Computed values

α-cristobalite SiO$_2$(101) surface with 4.9 single silanol groups/nm², reaction O-AlEt2* + H → O-AlEt(CH2CH2)* + H2 (hydrogen abstraction by a radical; following O-H* + AlEt3 → O-AlEt2* + C2H6; the grafted Al is bonded to one O and one OH of the surface), 1.63 nm² cell by r2SCAN+rVV10 (remark: charges from the smooth valence density) -> Bader charge on the reacting C atom in the transition state -0.02 e